LiNbO3-type MgTiO3 (R3c) (+2.25% uniaxial strain along [1-100], other dimensions held) was studied in hybrid DFT (HSE06), where its average nearest-neighbor distance ⟨d$_{NN}$⟩ equals 1.887 Å, its shortest Mg–X distance (X in the first shell) equals 2.056 Å and its maximum distance from Mg to its first-shell neighbors equals 2.164 Å.
Within DFT (r2SCAN), hexagonal tungsten mononitride (P-6m2) ([0001]–[1-100] shear strain: +6.75%) is found to have an average nearest-neighbor distance ⟨d$_{NN}$⟩ of 2.125 Å, a shortest W–X distance (X in the first shell) of 2.125 Å and a maximum distance from W to its first-shell neighbors of 2.278 Å.
Within DFT (PBEsol), orthorhombic Ba$_{7}$Y$_{3}$O$_{2}$ (Cmmm) (in the Ba$_{7}$In$_{3}$O$_{2}$ lattice) is found to have an average nearest-neighbor distance ⟨d$_{NN}$⟩ of 2.870 Å and an average distance from the Y site to its 12 nearest neighbors of 3.773 Å.
Within DFT (r2SCAN), SrZrSb2 (R-3m) (on the lattice of SrTiSb2) is found to have an average nearest-neighbor distance ⟨d$_{NN}$⟩ of 2.991 Å and an average distance from the Zr site to its 6 nearest neighbors of 2.917 Å.
Within DFT (r2SCAN), TiPdNiAl (P-6m2) (on the lattice of HfPdNiAl) is found to have an average nearest-neighbor distance ⟨d$_{NN}$⟩ of 2.559 Å and a first-shell ⟨d⟩ at the Ti site of 2.842 Å.
Within hybrid DFT (HSE06), tetragonal MgAg$_{2}$F$_{8}$ (I422) (in the MgCu$_{2}$F$_{8}$ lattice) is found to have an average nearest-neighbor distance ⟨d$_{NN}$⟩ of 1.917 Å and an average distance from the Ag site to its 4 nearest neighbors of 1.898 Å.
Within r2SCAN+D3(BJ), Al2TeSe (P-6m2) (on the lattice of Ga2TeSe) is found to have an average nearest-neighbor distance ⟨d$_{NN}$⟩ of 2.540 Å and an average distance from the Al site to its 4 nearest neighbors of 2.557 Å.
Within DFT (PBEsol), trigonal BaZnBiH (P3m1) (in the SrZnBiH lattice) is found to have an average nearest-neighbor distance ⟨d$_{NN}$⟩ of 2.170 Å and an average distance from the Ba site to its 3 nearest neighbors of 2.614 Å.
triclinic C$_{14}$H$_{14}$Cl$_{2}$ZnN$_{2}$O (P-1) (in the C$_{14}$H$_{14}$Cl$_{2}$HgN$_{2}$O lattice) was studied in HSE06+D3, where its average nearest-neighbor distance ⟨d$_{NN}$⟩ equals 1.234 Å and its average distance from the Zn site to its 5 nearest neighbors equals 2.290 Å.
orthorhombic ordered Rb$_{3}$OCl$_{0.5}$Br$_{0.5}$ (Cmmm) (in the K$_{6}$O$_{2}$ClBr lattice) was studied in DFT (r2SCAN), where its average nearest-neighbor distance ⟨d$_{NN}$⟩ equals 2.752 Å and its average distance from the Rb site to its 2 nearest neighbors equals 2.628 Å.
Within DFT (r2SCAN), monoclinic CdAlInS$_{2}$Te$_{2}$ (C2) (in the CdAlGaS$_{2}$Te$_{2}$ lattice) is found to have an average nearest-neighbor distance ⟨d$_{NN}$⟩ of 2.422 Å and an average distance from the In site to its 4 nearest neighbors of 2.619 Å.
MnPbF6 (P-1) (on the lattice of MnSnF6) was studied in DFT (PBEsol), where its average nearest-neighbor distance ⟨d$_{NN}$⟩ equals 1.889 Å and its average distance from the Pb site to its 6 nearest neighbors equals 2.447 Å.
hexagonal CrSnO$_{2}$ (P6$_{3}$/mmc) (↑↑↓↓ spin order) was studied in DFT (PBEsol), where its average nearest-neighbor distance ⟨d$_{NN}$⟩ equals 2.080 Å.
trigonal W$_{2}$Ru$_{7}$Co (P3m1) ([1-100]–[0001] shear strain: +2.25%) was studied in DFT (PBEsol), where its average nearest-neighbor distance ⟨d$_{NN}$⟩ equals 2.595 Å, its shortest Ru–X distance (X in the first shell) equals 2.521 Å and its maximum distance from Ru to its first-shell neighbors equals 2.766 Å.
Within hybrid DFT (HSE06), cubic Ba$_{2}$GaVO$_{6}$ (Fm-3m) (in the Ba$_{2}$GaNbO$_{6}$ lattice) is found to have an average nearest-neighbor distance ⟨d$_{NN}$⟩ of 2.125 Å and an average distance from the V site to its 6 nearest neighbors of 1.923 Å.
Within DFT (PBEsol), monoclinic Na$_{2}$CoNiO$_{4}$ (C2/m) ([100]–[010] shear strain: +1.8%) is found to have an average nearest-neighbor distance ⟨d$_{NN}$⟩ of 2.008 Å, a shortest Co–X distance (X in the first shell) of 1.912 Å and a maximum distance from Co to its first-shell neighbors of 1.916 Å.
Within DFT (PBEsol), CaCu5-type LaNi5 (P6/mmm) (+3.38% shear strain between [0001] and [11-20]) is found to have an average nearest-neighbor distance ⟨d$_{NN}$⟩ of 2.466 Å, a shortest Ni–X distance (X in the first shell) of 2.386 Å and a maximum distance from Ni to its first-shell neighbors of 2.457 Å.
Within DFT (r2SCAN), Zr2Nb2Cr6CoNi (P2/m) (on the lattice of Ta2Nb2Cr6CoNi) is found to have an average nearest-neighbor distance ⟨d$_{NN}$⟩ of 2.497 Å and an average distance from the Zr site to its 16 nearest neighbors of 2.887 Å.
tetragonal SrRu$_{2}$Pb$_{2}$ (I4/mmm) (in the SrRu$_{2}$Ge$_{2}$ lattice) was studied in DFT (r2SCAN), where its average nearest-neighbor distance ⟨d$_{NN}$⟩ equals 2.669 Å and its average distance from the Pb site to its 4 nearest neighbors equals 2.505 Å.
Within DFT (r2SCAN), TiCr2Ag9 (P4/mmm) (on the lattice of TiCr2Pt9) is found to have an average nearest-neighbor distance ⟨d$_{NN}$⟩ of 2.755 Å and an average distance from the Ag site to its 12 nearest neighbors of 2.762 Å.
monoclinic LaY$_{5}$Sb$_{6}$ (C2/m) ([100]–[010] shear strain: +4.5%) was studied in DFT (r2SCAN), where its average nearest-neighbor distance ⟨d$_{NN}$⟩ equals 3.081 Å, its shortest Sb–X distance (X in the first shell) equals 3.055 Å and its maximum distance from Sb to its first-shell neighbors equals 3.243 Å.
orthorhombic Na$_{2}$CuSbS$_{4}$ (Amm2) ((001) in-plane biaxial strain of +3%, no out-of-plane cell relaxation) was studied in DFT (r2SCAN), where its average nearest-neighbor distance ⟨d$_{NN}$⟩ equals 2.474 Å, its shortest Cu–X distance (X in the first shell) equals 2.333 Å and its maximum distance from Cu to its first-shell neighbors equals 2.495 Å.
trigonal ZrRuAs (P31m) (in the ZrRuP lattice) was studied in DFT (r2SCAN), where its average nearest-neighbor distance ⟨d$_{NN}$⟩ equals 2.549 Å and its average distance from the As site to its 9 nearest neighbors equals 2.607 Å.
Within DFT (PBEsol), tetragonal BaFeO$_{2}$H (P4/mmm) (spin spiral with a rotation angle of 120°) is found to have an average nearest-neighbor distance ⟨d$_{NN}$⟩ of 2.085 Å.